DFT results

[LDA] monoclinic Al4SiO8 in #12: mean electron effective mass = 0.40 m_e
[rev-vdW-DF2] monoclinic ordered Sn0.5Ge0.5Se in #11 (remark: doubtful): mean electron effective mass = 0.22 m_e
[WC] cubic InAgKCsCl6 in #216: mean electron effective mass = 0.26 m_e
[r2SCAN+D3(BJ)] Ga2TeSe in P63mc, sheet, 3 layers (remark: doubtful): mean electron effective mass = 0.16 m_e
[revPBE] rhombohedral ordered LiScTe1.5Se0.5 in #160: mean electron effective mass = 1.56 m_e
[PBEsol] tetragonal Sr2K5As3 in #139 (remark: doubtful: the gap is so narrow that the bands may be inverted): mean electron effective mass = 0.14 m_e
[r2SCAN+D3(BJ)] Sn2SSe3 in Pc, sheet, 2 layers (remark: doubtful): mean electron effective mass = 0.33 m_e
[mBJ] Na2Sr6BiSbO12 in R-3: mean electron effective mass = 1.12 m_e
[PBEsol] monoclinic Zn3Si2GeN6 in #12 (remark: doubtful): mean electron effective mass = 0.41 m_e
[PBEsol] triclinic SnGe2S4O2 in #1: mean electron effective mass = 0.36 m_e
[r2SCAN+D3(BJ)] tetragonal ordered AlP0.5Sb0.5 in #115: mean electron effective mass = 0.26 m_e
[SCAN] hexagonal BP in #194 (remark: doubtful: the gap is so narrow that the bands may be inverted): mean electron effective mass = 0.07 m_e; vs expt.: BP (zincblende, F-43m): electron mass 0.67 m_e (300 K)
[r2SCAN] trigonal Sc3GaB5Al3N12 in #157: mean electron effective mass = 1.27 m_e
[LDA] GaAs: mean electron effective mass = 0.03 m_e; vs expt.: electron mass 0.066 m_e (band edge)
[PBE+D3(BJ)] 3R-MoS2, 2D form, 4 layers thick: mean electron effective mass = 0.74 m_e
[vdW-DF] monoclinic ordered W0.5Mo0.5SSe in #8, 2D form, 1L nanosheet (remark: doubtful): mean electron effective mass = 0.55 m_e